Calculated properties

Calculations on the titanium-containing Σ = 5 (001) twist boundary in face-centred cubic Cu (dopant on Cu site, 3.13 dopant atoms/nm²) with LDA (remark: the functionals differ on the solute's moment) yield a μ(Ti solute) of 0.00 μ_B.